First-principles data

Within r2SCAN, a (10$\bar{1}$0)-oriented ScGaN$_2$ surface [R$\bar{3}$m] (thickness t = 5.4 Å) is found to have an ionization potential of 3.64 eV.

A slab model of the (001) surface of YAgS$_2$ (thickness: approx. 12 Å, indexing: ordered cell, substitution: Te for outermost S) was studied in LDA, where its ionization potential equals 5.72 eV.

a (010)-oriented Sn$_2$Ge$_3$S$_2$Se$_3$ surface [Cm] (thickness t = 4.0 Å) was studied in HSEsol, where its ionization potential equals 5.32 eV.

A neutral vacancy on the S sublattice (V$_{S}$) in a sheet of HfSn$_2$S$_2$Se$_4$ (supercell of 27 atoms) was studied in optB88-vdW (remark: doubtful), where its ionization potential equals 5.96 eV.